Computed values

According to DFT-HSE06, the Ca–S complex (Ca_Hf–S_O) in monoclinic hafnium dioxide (charge -1, spin 1/2, on the O site with 3 Hf at a mean 2.08 Å, about C1 symmetry, nucleus: Hf with 6 O at 2.03 to 2.20 Å and 1 S at 2.47 Å, 2.47 Å from the atom with the most spin) (remark: this charge is never the stable one; the isotropic part lacks core polarization) has a principal ¹⁷⁷Hf hyperfine value (smallest in size) of -12.5 MHz, a principal ¹⁷⁷Hf hyperfine value (middle in size) of -13.3 MHz and a principal ¹⁷⁷Hf hyperfine value (largest in size) of -15.1 MHz.